DFT results

formula	symmetry	case	functional	remark	result
In3Al2GaN6	Cm	-	DFT (PBE)	-	density ρ 5.728 g/cm3; mean nearest-neighbour (NN) spacing 1.982 Å; a 12.47 Å; b lattice parameter 3.344 Å; cell length c 7.943 Å; interaxial angle β in the conventional cell 104.9 deg
CaGe2	P-3m1	(11-20) face, 14.2 Å thick film	DFT (PBE)	-	mean nearest-neighbour (NN) spacing 2.721 Å; slab thickness between the outermost nuclei 12.69 Å; min. internuclear distance 2.508 Å
ZrTi3N4	Pm-3m	neutral point defect V_N (next to 6 Ti), 32 atoms per supercell	DFT (r2SCAN)	-	mean radial displacement of the defect's first coordination shell (positive outward) 0.140 Å; largest displacement of a host atom 0.140 Å
Cd2SSe	P4/nmm	point defect Cl_S, 1 of 8 replaced	DFT (r2SCAN)	-	average DOS within approximately ±0.4 eV of the Fermi level 0.061 states/eV per atom
hexagonal La2O3	P-3m1	(0001) surface, 12.1 Å film	DFT (PBEsol)	-	valence band maximum below the vacuum level 5.55 eV
CsAs4F13	I-4	O substituting for F (site 2 of 4), 1 in 26	hybrid DFT (HSE06)	-	calculated largest Eg near the Fermi energy 3.497 eV; calculated energy gap between occupied and unoccupied states 2.402 eV; total spin moment per cell 1 μ_B; largest on-site spin moment 0.277 μ_B
Ti3SnS8	-	nanosheet	DFT (PBEsol)	-	workfunction 6.15 eV
AlTaTe4	-	nanosheet	DFT (r2SCAN)	-	workfunction 4.94 eV
Sc4InN5	I4/mmm	(110) face, 9.1 Å thick film	DFT (r2SCAN)	-	specific surface energy 1.24 J m-2
Si7C	P-43m	neutral point defect C_Si (next to 1 C), 32 atoms per supercell	optB88-vdW	-	average DOS within approximately ±0.4 eV of the Fermi level 0.071 states/eV per atom
L12 Pd3Pt	Pm-3m	neutral point defect Pd_Pt, supercell size: 32 atoms, chemical potential limit: Pd-rich	DFT (PBEsol)	-	E_form 0.02 eV
InCu3O2	P2	(100) surface, 13.7 Å film	PBE+U	doubtful: it includes the strain energy of another functional's geometry	specific surface energy 0.49 J m-2
Sn2Pb5Si	Pm	-	DFT (PBE)	-	average DOS within approximately ±0.4 eV of the Fermi level 0.290 states/eV per atom; mixing enthalpy with respect to R3m SnSi3 and R3m SnPb3 81.65 meV atom⁻¹
PbSbS2Br	C2/m	-	DFT (r2SCAN)	-	min. internuclear distance 2.499 Å
CdGeP2 chalcopyrite	-	(110) face, 6.1 Å thick film	DFT (PBEsol)	-	valence band maximum below the vacuum level 5.45 eV
SnGeO4	Cmmm	(010) surface, 13.1 Å film	WC	-	CBM depth below vacuum 6.54 eV
TiSiC2	P3m1	neutral point defect Ti_Si (site 2 of 2), biaxially strained by -1.5% in the (0001) plane (ordered-cell indices), supercell of 32 atoms	DFT (PBEsol)	-	mean radial displacement of the defect's first coordination shell (positive outward) 0.100 Å; largest displacement of a host atom 0.105 Å
3R-NbS2	R3m	sheet, 3 layers	optB88-vdW	-	workfunction 6.36 eV
HfZr2C3	Immm	-	DFT-LDA	doubtful: it includes the strain energy of another functional's geometry	enthalpy of formation -0.97 eV/atom
SiTiN2	R-3m	point defect Mo_Ti, 1 of 7 replaced	optB88-vdW	-	average DOS within approximately ±0.4 eV of the Fermi level 0.256 states/eV per atom
GaAl4P5	Cm	-	DFT (PBE)	-	a 6.744 Å; b lattice parameter 3.893 Å; cell length c 16.05 Å
CdMgSSe	P3m1	(11-20) face, 8.3 Å thick film	DFT (PBEsol)	-	mean nearest-neighbour (NN) spacing 2.458 Å; slab thickness between the outermost nuclei 6.729 Å; min. internuclear distance 2.372 Å
Al2NP	R3m	-	PET-OMat-S (machine-learned potential)	-	atomic volume 15.2 Å^3/atom
Sn3GeO8	Immm	neutral point defect V_Sn (site 1 of 2), 24 atoms per supercell, pure elements as reference	DFT (r2SCAN)	doubtful: it includes the strain energy of another functional's geometry	E_form 12.73 eV
WMoSe4	Cm	-	PBE+D3(BJ)	-	mean interlayer distance 6.343 Å
MgZn5S3Te3	Pm	Cu substituting for Zn (site 2 of 5), 1 in 10	PET-OMat-S+D3(BJ) (machine-learned potential)	-	substitution energy 0.96 eV
VMo2GeSi5	Cm	(010) face, 4.5 Å thick film	DFT (PBEsol)	-	calculated band gap 0.00 eV
InGa3Se4	P3m1	point defect Zn_In, 1 of 4 replaced	DFT-LDA	doubtful	total spin moment per cell 0.000 μ_B; largest on-site spin moment 0.000 μ_B
CdI2-type MgI2	P-3m1	sheet, 2 layers	r2SCAN+D3(BJ)	-	CBM depth below vacuum 2.46 eV
Li3PSe2S2	Fmm2	-	DFT-LDA	-	bulk modulus 35 GPa
Mg4TeSe3	P-43m	-	DFT (PBE)	-	bulk modulus 42 GPa
ScTaO4	Cmc21	-	DFT (PBE)	doubtful	average electron effective mass 2.17 m_0